| Crystal | Symmetry | System | Functional | Young's modulus E in the linear elastic regime [GPa] |
|---|---|---|---|---|
| beryllium selenide | No. 216 | tensile axis ∥ [111], all other σ_ij = 0 | r2SCAN meta-GGA | 163 |